We ran DFT (r2SCAN) on Ga3Pd7 [C2/m] (under biaxial strain of -2% in the (001) plane) and found that its longest distance from Ga to its first shell of neighbours is 3.044 Å and its strain normal to the (001) plane is 2.627 %.
We ran DFT (PBEsol) on Al3P2As [C222] (+2.4% biaxial strain in the (001) plane) and found that its energy relative to the unstrained cell is 8.549 meV/atom and its mean in-plane stress, positive in tension is 2.654 GPa.
We ran DFT (PBEsol) on TiW [Cmmm] (biaxially strained by -3% in the (001) plane, cell otherwise fixed) and found that its density of states within about 0.2 eV of the Fermi level is 1.321 states/eV per atom, its mean Fermi velocity is 4.312 10⁵ m/s, its energy relative to the unstrained cell is 45.14 meV/atom and its mean in-plane stress, positive in tension is -16.59 GPa.
When Cd3HgSTe3 [Pm] (-0.5% biaxial strain in the (100) plane) is calculated with Stillinger-Weber (force field), the energy relative to the unstrained cell is 0.438 meV/atom and the mean in-plane stress, positive in tension is -0.440 GPa.